* SnBrI₃ (P2₁, No. 4), at 2 GPa: rVV10 volume 37.3 A^3/atom
* InAlMo₂O₈ (P-3m1, No. 164), (0001) in-plane biaxial strain of +1%: TPSS volume 16.8 A^3/atom